DFT results

formula, case, functional, remark, Hf 4f7/2 XPS binding energy referred to the vacuum level of the surface before adsorption and calibrated to a single measured peak [eV]
pristine monoclinic HfO2(-111), "surface Hf atom (bonded to 5 O, and to 2 F of the adsorbate; 1.3 Å below the adsorbate-free surface's top heavy atom) beside reacted ClF3 (split into ClF (on O) and 2 × F (on Hf)), coverage 0.76 per nm²", r2SCAN ΔSCF on r2SCAN+rVV10 geometries, "its lab check passed, but had no case like this; its calibration, in a metal, may not carry over; other products may be lower; less sure for a transition metal in a compound", 21.85